DFT results

Cd4SSe2Te (P3m1), neutral V_Se (site 2 of 2), 32-atom cell
functional: PBE0
theoretical largest spacing between adjacent energy levels near the Fermi level: 1.981 eV
theoretical energy gap between occupied and unoccupied states: 1.981 eV

CdO (F-43m), (110) surface, 3.6 Å film
functional: PBE+D3
γ_surf: 0.9 J/m2
measured: CdO (Fm-3m): mean surface energy 0.5 J/m² (rough surface enthalpy from heat of dissolution of powder, heat of solution calorimetry)

MgZnSe2 (P4/mmm)
functional: AM05
remark: doubtful
electronic density of states near the Fermi level (within about 0.2 eV): 0.146 states/eV per atom

hcp Pt, (11-20) surface, 9.7 Å film
functional: PBEsol
remark: doubtful
electronic density of states near the Fermi level (within about 0.2 eV): 1.663 states/eV per atom